DFT results

At the r²SCAN level, a Ga atom (bonded to 4 O at 1.84 to 1.90 Å) in non-crystalline InGaZnO4 formed by cooling at 3 kelvin per picosecond (no defects, quench #5) (remark: such values missed their lab check; a learned potential made the glass) shows a quadrupole coupling C_Q of ⁷¹Ga of 17.6 MHz and a field-gradient asymmetry η of 0.57.
At the LAK on r2SCAN geometries level, a Ga atom (bonded to 4 O; 3.56 Å from the defect) at an O vacancy (charge +2; the missing O was bonded to 1 In, 1 Ga and 2 Zn; nearest metals Zn at 1.9 Å, In at 2.4 Å, Zn at 2.8 Å, Ga at 2.8 Å and Ga at 3.6 Å) in amorphous multicomponent oxide with In, Ga and Zn cations in a mole ratio of 2:1:1 (remark: such values missed their lab check; a learned potential made the glass; includes a lasting rearrangement of the glass) shows a quadrupole coupling C_Q of ⁷¹Ga of -13.8 MHz.